According to MACE-MPA-0 (machine-learned potential), the orthorhombic ordered NiSi0.5Ge0.5 (010) surface (Pmc21, #26) (11.5 Å thin film) has a surface energy of 1.86 J/m².
At the DFT (LDA) level, the hexagonal AuAg3 (0001) surface (P63/mmc, #194) (9.4 Å thin film) (remark: doubtful: it includes the strain energy of another functional's geometry) shows a surface energy of 1.15 J/m².
According to DFT-PBEsol, the (010) surface of FeB-type TiSi (Pnma) (7.2 Å film) (remark: doubtful: it includes the strain energy of another functional's geometry) has a surface energy of 2.20 J/m².
At the DFT-PBEsol level, the (11-20) surface of Mg4TeSe3 (R3m) (4.3 Å film) (remark: doubtful: it includes the strain energy of another functional's geometry) shows a surface energy of 0.43 J/m².
At the non-SCC DFTB (tight binding) level, the (100) face of low cristobalite (SiO2) (7.5 Å thin film) shows a surface energy of 0.56 J/m². In experiments on SiO2 (amorphous, fused silica), the mean surface energy is 0.3 J/m² (approximate, solid-vapour).
At the PBE+D3(BJ) level, the rhombohedral ordered Cd0.5Zn0.5Te (11-20) surface (R3m, #160) (4.5 Å thin film) shows a surface energy of 0.40 J/m².
At the DFT-r2SCAN level, the orthorhombic ordered Hf0.6Zr0.4N (010) surface (Immm, #71) (4.5 Å thin film) shows a surface energy of 1.63 J/m².
At the DFT-r2SCAN level, the hexagonal MgS (10-10) surface (P63mc, #186) (6.9 Å thin film) (remark: doubtful: it includes the strain energy of another functional's geometry) shows a surface energy of 0.70 J/m².
At the DFT-PBEsol level, the trigonal InAl2N2As (11-20) surface (P3m1, #156) (5.2 Å thin film) shows a surface energy of 0.90 J/m².
According to CHGNet 0.3.0 (machine-learned potential), the (100) surface of Fe4Co (C2/m) (3.5 Å film) has a surface energy of 1.72 J/m².
According to DFT-PBE, the (11-20) surface of ZrNbN2 (P-6m2) (4.6 Å film) has a surface energy of 2.28 J/m².
According to WC, the monoclinic Ga2O3 (100) surface (18.2 Å thin film) (remark: doubtful: it includes the strain energy of another functional's geometry) has a surface energy of 0.65 J/m².
According to DFT-PBEsol, the D022 NbAl3 (100) surface (I4/mmm, #139) (3.8 Å thin film) has a surface energy of 2.19 J/m².
According to DFT-PBE, the tetragonal HfO2 (101) surface (P42/nmc, #137) (11.7 Å thin film) (remark: doubtful: it includes the strain energy of another functional's geometry) has a surface energy of 0.98 J/m².
According to PET-OMat-S (machine-learned potential), the trigonal NiCuAl (11-20) surface (P3m1, #156) (6.7 Å thin film) has a surface energy of 1.57 J/m².
At the PET-OMat-S+D3(BJ) (machine-learned potential) level, the tetragonal ordered Ga0.5Al0.5P (100) surface (P-4m2, #115) (13.4 Å thin film) shows a surface energy of 1.10 J/m².
At the DFT-PBEsol level, the tetragonal CaIn (100) surface (I4/mmm, #139) (7.3 Å thin film) shows a surface energy of 0.93 J/m².
According to LAK, the trigonal MgBe2As2 (11-20) surface (P-3m1, #164) (3.8 Å thin film) (remark: doubtful: it includes the strain energy of another functional's geometry) has a surface energy of 0.49 J/m².
According to DFT-PBEsol, the tetragonal Al3PAs2 (100) surface (I-4m2, #119) (5.9 Å thin film) has a surface energy of 0.92 J/m².
At the PET-MAD-S 1.6 (machine-learned potential) level, the orthorhombic WHfO4 (100) surface (Pmn21, #31) (9.1 Å thin film) shows a surface energy of 1.23 J/m².
At the DFT-PBEsol level, the monoclinic HfMoAs4 (010) surface (Cm, #8) (5.0 Å thin film) shows a surface energy of 1.67 J/m².
According to PET-OMat-S (machine-learned potential), the orthorhombic Fe2CoNi (100) surface (Imm2, #44) (6.2 Å thin film) has a surface energy of 2.33 J/m².
According to DFT-PBE, the orthorhombic W2MoSi6 (001) surface (C222, #21) (19.8 Å thin film) (remark: doubtful: it includes the strain energy of another functional's geometry) has a surface energy of 2.01 J/m².
At the DFT (LDA) level, the rhombohedral Y2ScAlN4 (11-20) surface (R3m, #160) (8.1 Å thin film) (remark: doubtful: it includes the strain energy of another functional's geometry) shows a surface energy of 2.49 J/m².